DFT results

With r2SCAN+rVV10, we obtain for a surface N atom (bonded to 2 Si, and to Ge of the adsorbate; 0.3 Å below the adsorbate-free surface's top heavy atom) beside reacted GeH4 (split into GeH3 (on N and Si) and H (on Si)) on clean β-Si3N4(0001) surface (coverage = 0.67/nm2) (remark: the surface is metastable, as it has a lower form; other products may be lower) a N-Si bond length (min) of 1.74 Å, a maximum bond distance r_max(N–Si) of 1.75 Å and a N–Ge bond length to the adsorbate of 1.81 Å.